At the DFT-r2SCAN level, a Ga atom (bonded to 4 O; 3.61 Å from the defect) at an O vacancy (charge +2; the missing O was bonded to 2 In, 1 Ga and 1 Zn; nearest metals In at 2.1 Å, Ga at 2.2 Å, Zn at 2.5 Å, Zn at 3.6 Å and In at 3.6 Å) in amorphous In-Ga-Zn oxide (In:Ga:Zn = 1:3:2) (remark: such values missed their lab check; a learned potential made the glass) shows a C_Q (e²qQ/h) of ⁷¹Ga of 9.4 MHz and an EFG asymmetry parameter η of 0.70.
At the LAK on r2SCAN geometries level, a Ga atom (bonded to 4 O at 1.82 to 1.87 Å) (the lower in coupling of 2 such) in InGaZnO$_{4}$ in a low-density amorphous state at 5.24 g/cm³ (defect-free, quenched sample 8) (remark: such values missed their lab check; a learned potential made the glass) shows a C_Q (e²qQ/h) of ⁷¹Ga of -13.6 MHz.
According to LAK on r2SCAN geometries, a Ga atom (bonded to 6 O; to 5 O without the defect; 3.82 Å from the defect) at an O vacancy holding one H (charge -1; as H on metal; the missing O was bonded to 2 Ga and 1 Zn; nearest metals Ga at 1.4 Å, Zn at 1.5 Å, Ga at 2.1 Å, Zn at 3.1 Å and Ga at 3.3 Å) in amorphous Ga-Zn oxide (Ga:Zn = 2:1) (remark: such values missed their lab check; a learned potential made the glass; metals trap two of the electrons, and in HSE06 such forms are almost never as stable as charge +1) has a C_Q (e²qQ/h) of ⁷¹Ga of 12.8 MHz.
According to LAK on r2SCAN geometries, a Ga atom (with a share of the trapped electrons; neighbours O at 1.84, 1.87 and 1.87 Å; nearest metal Ga at 2.44 Å; 1.49 Å from the defect) at an O vacancy (charge 0; the missing O was bonded to 3 Ga; nearest metals Ga at 1.5 Å, Ga at 1.6 Å, Ga at 2.2 Å, Ga at 3.4 Å and Ga at 3.7 Å) in amorphous oxide of Ga and Zn in the atomic ratio 5:1 (remark: such values missed their lab check; a learned potential made the glass) has a C_Q (e²qQ/h) of ⁷¹Ga of 14.0 MHz and an EFG asymmetry parameter η of 0.67.